AlMn3 [Fm-3m]
functional: r²SCAN
3d orbital population per Mn atom (occupied states): 5.6
band center ε_3d − E_F of occupied Mn states: -3.43 eV
3p orbital population per Al atom (occupied states): 3.1
band center ε_3p − E_F of occupied Al states: -3.27 eV